Within PET-OMAD-S (machine-learned potential), the (11-20) facet of Mg2AsI [R3m] (6.6 Å thick film) is found to have a surface energy of 0.3 J/m².
Experiment gives ZnSe (F-43m) a surface energy of 0.6 J/m² ((110) face, fracture energy, fracture experiments). The (10-10) facet of wurtzite ZnSe (3.4 Å thick film) was studied in PBE+D3(BJ), where its surface energy equals 0.5 J/m².